Calculated properties

[HSE06 + spin-orbit coupling] Mg0.25Zn0.75Se/germanium heterojunction, strained to GaAs (110): hole barrier from the first layer into the second = -1.71 eV, calculated first layer's gap = 2.55 eV, calculated second layer's gap = 0.711 eV
[a dielectric-dependent hybrid + spin-orbit coupling] LaLu0.5Al0.5O3/lead zirconate heterojunction, strained to NdScO3 (001): hole barrier from the first layer into the second = -0.788 eV, calculated first layer's gap = 6.44 eV, calculated second layer's gap = 3.32 eV
[a dielectric-dependent hybrid + spin-orbit coupling] lanthanum aluminate/LaSc0.25Al0.75O3 heterojunction, strained to BiAl0.75Sc0.25O3 (001): hole barrier from the first layer into the second = 0.0587 eV, calculated first layer's gap = 5.51 eV, calculated second layer's gap = 5.83 eV
[a dielectric-dependent hybrid + spin-orbit coupling] SrTi0.75Sn0.25O3/Bi0.5Y0.5GaO3 heterojunction, strained to SrTiO3 (001): hole barrier from the first layer into the second = -0.917 eV, calculated first layer's gap = 3.81 eV, calculated second layer's gap = 4.24 eV
[a dielectric-dependent hybrid + spin-orbit coupling] β-Ga1.5In0.5O3/β-Ga2O3 heterojunction, strained to β-Al0.5In0.5GaO3 (001) (remark: this method failed a lab check: barrier for holes): hole barrier from the first layer into the second = -0.0200 eV
[a dielectric-dependent hybrid + spin-orbit coupling] lanthanum scandate/Bi0.5La0.5ScO3 heterojunction, strained to LaInO3 (001): hole barrier from the first layer into the second = -0.641 eV, calculated first layer's gap = 6.05 eV, calculated second layer's gap = 3.86 eV
[a dielectric-dependent hybrid + spin-orbit coupling] LaAl0.75Sc0.25O3/NaTa0.5Sb0.5O3 on LaAl0.75Sc0.25O3(001): hole barrier from the first layer into the second = 0.640 eV, calculated first layer's gap = 5.93 eV, calculated second layer's gap = 5.51 eV
[a dielectric-dependent hybrid + spin-orbit coupling] K0.5Ag0.5Ta0.5Nb0.5O3/Sr0.5Ba0.5TiO3 heterojunction, strained to SrTiO3 (001): hole barrier from the first layer into the second = 0.144 eV, calculated first layer's gap = 3.00 eV, calculated second layer's gap = 3.30 eV
[HSE06 + spin-orbit coupling] In0.375Al0.4375Ga0.1875As0.3125Sb0.6875/Al0.625Ga0.375As0.375Sb0.625 heterojunction, strained to Al0.625Ga0.375Sb (001): hole barrier from the first layer into the second = 0.0228 eV, calculated second layer's gap = 1.11 eV
[a dielectric-dependent hybrid + spin-orbit coupling] Na0.5K0.5TaO3/strontium titanate heterojunction, strained to SrTiO3 (001): hole barrier from the first layer into the second = -0.457 eV, calculated first layer's gap = 4.01 eV, calculated second layer's gap = 3.45 eV
[HSE06 + spin-orbit coupling] indium arsenide/In0.5625Ga0.4375As0.125P0.5625Sb0.3125 heterojunction, strained to GaSb (001): hole barrier from the first layer into the second = -0.249 eV, calculated first layer's gap = 0.263 eV
[a dielectric-dependent hybrid + spin-orbit coupling] potassium niobate/CaTi0.25Zr0.75O3 heterojunction, strained to CaTi0.25Zr0.75O3 (001): hole barrier from the first layer into the second = 0.407 eV, calculated first layer's gap = 2.93 eV, calculated second layer's gap = 4.99 eV
[HSE06 + spin-orbit coupling] Zn0.5625Mg0.4375S0.6875Se0.3125/Al0.3125Ga0.6875P0.6875Sb0.3125 heterojunction, strained to Ge (110): hole barrier from the first layer into the second = -1.83 eV, calculated first layer's gap = 3.18 eV, calculated second layer's gap = 1.50 eV
[HSE06 + spin-orbit coupling] gallium nitride/Ga0.8125Al0.1875N heterojunction, strained to AlN (0001) (remark: this method failed a lab check: barrier for holes): hole barrier from the first layer into the second = 0.148 eV
[HSE06 + spin-orbit coupling] In0.4375Ga0.5625As0.3125Sb0.6875/In0.1875Al0.0625Ga0.75Sb heterojunction, strained to In0.375Al0.625Sb (001) (remark: a layer has next to no gap): hole barrier from the first layer into the second = -0.0376 eV, calculated second layer's gap = 0.239 eV
[HSE06 + spin-orbit coupling] MgSe0.5S0.5/In0.9375Al0.0625As0.5P0.5 heterojunction, strained to InP (110): hole barrier from the first layer into the second = -1.83 eV, calculated first layer's gap = 3.65 eV, calculated second layer's gap = 0.998 eV